DFT results

[r2SCAN meta-GGA] Mn22PdB6 (111) surface (Fm-3m): surface energy = 2.01 J/m^2
[r2SCAN meta-GGA] Ca2Ni6AlO14 (10-1) surface (P2_1/m): surface energy = 1.14 J/m^2
[r2SCAN meta-GGA] cementite-type Co3C (010) surface: surface energy = 2.34 J/m^2
[r2SCAN meta-GGA] Sc3Zr2Co4Pd6Al5 (001) surface (I-4m2): surface energy = 1.70 J/m^2
[r2SCAN meta-GGA] Na6Cd2O2(O2)3 (10-11) surface (R3m): surface energy = 0.69 J/m^2
[r2SCAN meta-GGA] Tl6IrO12 (01-12) surface (R-3): surface energy = 0.69 J/m^2
[r2SCAN meta-GGA] LiBC2O6 (102) surface (I-42d) (remark: perhaps lowered by a distortion): surface energy = 0.11 J/m^2
[r2SCAN meta-GGA] FeBeSi (111) surface (Fdd2), treated as non-magnetic (remark: may be polar): surface energy = 2.79 J/m^2
[r2SCAN meta-GGA] tetragonal SiS2 (I-42d), (111) surface: surface energy = 0.70 J/m^2
[r2SCAN meta-GGA] Co2ZnB (P-6m2), (10-11) surface: surface energy = 1.95 J/m^2
[r2SCAN meta-GGA] V2Os2H3 (Pbam), (021) surface: surface energy = 1.80 J/m^2
[r2SCAN+rVV10] Rb2Sr2Au3Bi (R-3m), (0001) surface: surface energy = 0.39 J/m^2
[r2SCAN meta-GGA] Mo4Fe3Si5 (311) surface (Amm2): surface energy = 2.19 J/m^2
[r2SCAN+U] BeMn8SiB10O24Te2 (112) surface (P-4): surface energy = 0.85 J/m^2
[r2SCAN meta-GGA] PaNiSn (210) surface (F-43m): surface energy = 1.58 J/m^2
[r2SCAN meta-GGA] AgF3 (P6122), (10-11) surface (remark: may be polar): surface energy = 0.30 J/m^2
[r2SCAN meta-GGA] Sr2Mn2OSe2F2 (105) surface (I4/mmm): surface energy = 0.64 J/m^2
[r2SCAN+rVV10] MoCr2Mn2 (100) surface (I4/mmm): surface energy = 2.39 J/m^2
[r2SCAN meta-GGA] cubic Ca3N2 (211) surface (remark: may be polar): surface energy = 1.11 J/m^2
[r2SCAN meta-GGA] GeSe2S (100) surface (P-1): surface energy = 0.04 J/m^2
[r2SCAN+rVV10] CaY2S4 (111) surface (P2/m): surface energy = 0.61 J/m^2
[r2SCAN meta-GGA] LaMoO3 (001) surface (Pnma) (remark: may be polar): surface energy = 1.61 J/m^2
[r2SCAN meta-GGA] MgOs2O6 (110) surface (Pnn2): surface energy = 1.19 J/m^2
[r2SCAN meta-GGA] AlPO4 (101) surface (I4_1) (remark: may be polar): surface energy = 1.14 J/m^2